Calculated properties

Compound	System	Theory	Remark	Result
As diffusion along the Σ5 (210)[001] symmetric tilt grain boundary in fcc Cu	-	DFT-r2SCAN	this method missed its lab check	Q = E<sub>f</sub> + E<sub>m</sub> along [001] (E<sub>f</sub> = 0 if no defect must form) 0.97 eV
Ag in fcc Au: grain-boundary diffusion, Σ9 (221)[1-10] symmetric tilt	-	DFT-PBEsol	the same calculation in r2SCAN missed its lab check	Q = E<sub>f</sub> + E<sub>m</sub> along [1-10] (E<sub>f</sub> = 0 if no defect must form) 0.98 eV; Q = E<sub>f</sub> + E<sub>m</sub> along [11-4] (E<sub>f</sub> = 0 if no defect must form) 1.07 eV
intergranular diffusion of nitrogen along the Σ3(112)[1-10] symmetrical tilt boundary of bcc molybdenum	-	DFT-PBEsol	the same calculation in r2SCAN missed its lab check	Q = E<sub>f</sub> + E<sub>m</sub> along [1-10] (E<sub>f</sub> = 0 if no defect must form) 1.68 eV; Q = E<sub>f</sub> + E<sub>m</sub> along [11-1] (E<sub>f</sub> = 0 if no defect must form) 1.79 eV; change in diffusion activation energy from bulk to boundary (direction of lowest activation energy) 0.88 eV; lowest grain-boundary diffusion activation energy relative to bulk, including the segregation energy -0.56 eV
Ti self-diffusion along the (10-11)[1-210] symmetric tilt grain boundary in hcp Ti	-	DFT-r2SCAN	this method missed its lab check	Q = E<sub>f</sub> + E<sub>m</sub> along [1-210] (E<sub>f</sub> = 0 if no defect must form) 1.71 eV; Q = E<sub>f</sub> + E<sub>m</sub> along [10-1-2] (E<sub>f</sub> = 0 if no defect must form) 2.61 eV
interfacial diffusion of N along the Ti-terminated Rh(111)–TiN(111) coincidence boundary	matched at 16:13 surface cells, rotated by 13.9°, TiN strained by -0.4% and -0.4%	DFT-PBEsol	the same calculation in r2SCAN missed its lab check; an idealized interface	Q = E<sub>f</sub> + E<sub>m</sub> along [-101] (E<sub>f</sub> = 0 if no defect must form) 2.11 eV; Q = E<sub>f</sub> + E<sub>m</sub> along [1-21] (E<sub>f</sub> = 0 if no defect must form) 2.11 eV; change in diffusion activation energy from bulk to boundary (direction of lowest activation energy) 0.71 eV; lowest grain-boundary diffusion activation energy relative to bulk, including the segregation energy -1.32 eV
Ga in fcc Al: grain-boundary diffusion, Σ9 (221)[1-10] symmetric tilt	-	RPBE	the same calculation in r2SCAN missed its lab check	Q = E<sub>f</sub> + E<sub>m</sub> along [1-10] (E<sub>f</sub> = 0 if no defect must form) 0.68 eV; Q = E<sub>f</sub> + E<sub>m</sub> along [11-4] (E<sub>f</sub> = 0 if no defect must form) 0.70 eV; change in diffusion activation energy from bulk to boundary (direction of lowest activation energy) -0.49 eV; lowest grain-boundary diffusion activation energy relative to bulk, including the segregation energy -0.65 eV
O in fcc Rh: grain-boundary diffusion, Σ9 (221)[1-10] symmetric tilt	-	RPBE	the same calculation in r2SCAN missed its lab check	Q = E<sub>f</sub> + E<sub>m</sub> along [1-10] (E<sub>f</sub> = 0 if no defect must form) 0.17 eV; Q = E<sub>f</sub> + E<sub>m</sub> along [11-4] (E<sub>f</sub> = 0 if no defect must form) 1.38 eV; change in diffusion activation energy from bulk to boundary (direction of lowest activation energy) -1.16 eV; lowest grain-boundary diffusion activation energy relative to bulk, including the segregation energy -2.12 eV
S grain-boundary diffusion in fcc Ag along the Σ5 (310)[001] symmetric tilt boundary	-	DFT-PBEsol	the same calculation in r2SCAN missed its lab check; may depend on the cell's width	Q = E<sub>f</sub> + E<sub>m</sub> along [1-30] (E<sub>f</sub> = 0 if no defect must form) 1.02 eV; change in diffusion activation energy from bulk to boundary (direction of lowest activation energy) -0.94 eV; lowest grain-boundary diffusion activation energy relative to bulk, including the segregation energy -1.53 eV
W self-diffusion along the Σ13 (431)[-111] symmetric tilt grain boundary in bcc W	-	DFT-PBEsol	the same calculation in r2SCAN missed its lab check	Q = E<sub>f</sub> + E<sub>m</sub> along [-111] (E<sub>f</sub> = 0 if no defect must form) 3.18 eV; Q = E<sub>f</sub> + E<sub>m</sub> along [2-57] (E<sub>f</sub> = 0 if no defect must form) 3.18 eV; change in diffusion activation energy from bulk to boundary (direction of lowest activation energy) -1.96 eV
Cu transport along the (11-23)/[1-100] symmetric tilt grain boundary in hexagonal close-packed Ru	-	RPBE	the same calculation in r2SCAN missed its lab check	Q = E<sub>f</sub> + E<sub>m</sub> along [1-100] (E<sub>f</sub> = 0 if no defect must form) 1.75 eV; Q = E<sub>f</sub> + E<sub>m</sub> along [11-2-2] (E<sub>f</sub> = 0 if no defect must form) 2.42 eV; change in diffusion activation energy from bulk to boundary (direction of lowest activation energy) -2.68 eV; lowest grain-boundary diffusion activation energy relative to bulk, including the segregation energy -3.35 eV
interfacial diffusion of O along the Ti-terminated Cu(111)–TiN(111) coincidence boundary	matched at 4:3 surface cells, rotated by 30°, TiN strained by -2.4% and -2.4%	RPBE	the same calculation in r2SCAN missed its lab check; an idealized interface	Q = E<sub>f</sub> + E<sub>m</sub> along [-101] (E<sub>f</sub> = 0 if no defect must form) 0.65 eV; Q = E<sub>f</sub> + E<sub>m</sub> along [1-21] (E<sub>f</sub> = 0 if no defect must form) 0.65 eV; change in diffusion activation energy from bulk to boundary (direction of lowest activation energy) 0.18 eV; lowest grain-boundary diffusion activation energy relative to bulk, including the segregation energy -2.68 eV
diffusion of carbon along the Σ5 (310)[001] symmetrical tilt grain boundary in body-centered cubic niobium	-	DFT-r2SCAN	this method missed its lab check	Q = E<sub>f</sub> + E<sub>m</sub> along [001] (E<sub>f</sub> = 0 if no defect must form) 1.47 eV; Q = E<sub>f</sub> + E<sub>m</sub> along [1-30] (E<sub>f</sub> = 0 if no defect must form) 1.47 eV; change in diffusion activation energy from bulk to boundary (direction of lowest activation energy) 0.07 eV; lowest grain-boundary diffusion activation energy relative to bulk, including the segregation energy -1.00 eV
H diffusion along the coincidence interface of Rh(111) with Al-terminated α-Al2O3(0001)	matched at 3:1 surface cells, rotated by 30°, Al2O3 strained by -2.2% and -2.2%	RPBE	the same calculation in r2SCAN missed its lab check; an idealized interface; the cell's two interfaces act on each other across the thin layer	Q = E<sub>f</sub> + E<sub>m</sub> along [-101] (E<sub>f</sub> = 0 if no defect must form) 0.23 eV; Q = E<sub>f</sub> + E<sub>m</sub> along [1-21] (E<sub>f</sub> = 0 if no defect must form) 0.23 eV; change in diffusion activation energy from bulk to boundary (direction of lowest activation energy) -0.14 eV; lowest grain-boundary diffusion activation energy relative to bulk, including the segregation energy -0.16 eV
S diffusion along the coincidence interface of Cu(111) with β-Si3N4(0001)	matched at 9:1 surface cells, rotated by 0°, Si3N4 strained by -0.3% and -0.3%	DFT-PBEsol	the same calculation in r2SCAN missed its lab check; an idealized interface; may depend on the cell's width	Q = E<sub>f</sub> + E<sub>m</sub> along [-101] (E<sub>f</sub> = 0 if no defect must form) 1.29 eV; Q = E<sub>f</sub> + E<sub>m</sub> along [1-21] (E<sub>f</sub> = 0 if no defect must form) 1.29 eV; change in diffusion activation energy from bulk to boundary (direction of lowest activation energy) -0.33 eV; lowest grain-boundary diffusion activation energy relative to bulk, including the segregation energy -0.88 eV
O diffusion along the coincidence interface of Rh(111) with Ta-terminated WC-type TaN(0001)	matched at 16:13 surface cells, rotated by 13.9°, TaN strained by 1.5% and 1.5%	RPBE	the same calculation in r2SCAN missed its lab check; an idealized interface	Q = E<sub>f</sub> + E<sub>m</sub> along [-101] (E<sub>f</sub> = 0 if no defect must form) 2.31 eV; Q = E<sub>f</sub> + E<sub>m</sub> along [1-21] (E<sub>f</sub> = 0 if no defect must form) 2.31 eV; change in diffusion activation energy from bulk to boundary (direction of lowest activation energy) 0.98 eV; lowest grain-boundary diffusion activation energy relative to bulk, including the segregation energy -2.57 eV